* amorphous indium gallium zinc oxide with an atomic ratio of In:Ga:Zn = 2:1:2, O atom (bonded to 1 In, 1 Ga and 2 Zn; 2.77 Å from the defect) at an O vacancy holding one H (charge +1; as H on metal; the missing O was bonded to 1 In, 1 Ga and 1 Zn; nearest metals Ga at 1.6 Å, Zn at 2.0 Å, In at 2.4 Å, Zn at 3.5 Å and Zn at 3.7 Å): LAK on r2SCAN geometries (remark: such values missed their lab check; a learned potential made the glass) ¹⁷O quadrupole coupling constant (C_Q) 1.81 MHz
* reaction Ti(N(CH3)2)2(NH2)Cl* → Ti(N(CH3)2)2(NH)Cl* + H* on N/Ti-terminated TiN(100): harmonic transition-state theory on r2SCAN+rVV10//rev-vdW-DF2 (remark: the same calculation in rev-vdW-DF2 missed its lab check on barriers) log₁₀ of the forward rate constant kf (s⁻¹) at 200 °C 1.7, log₁₀ of the forward rate constant kf (s⁻¹) at 300 °C 3.6, log₁₀ of the forward rate constant kf (s⁻¹) at 400 °C 5.0, log₁₀(k_−1/s⁻¹), reverse step, per site with θ = 1 for each reacting adsorbate, T = 300 °C 4.7
* gas-phase dissociative electron attachment e⁻ + C6H5I → Ph + I⁻, parent molecule: iodobenzene: CCSD(T)//ωB97X-D3(BJ) (remark: not checked against measurements) 0 K thermochemical threshold energy -0.10 eV
* Y4PtGa12 (Im-3m, cubic), crystal structure from r2SCAN: PBEsol + Boltzmann transport with a constant relaxation time (remark: the same calculation in r2SCAN missed its lab check on Hall coefficients for a constant mean free path) ordinary Hall coefficient for ωcτ ≪ 1 at 295 K (RH < 0 for electrons) 3.50 ×10⁻¹⁰ m³/C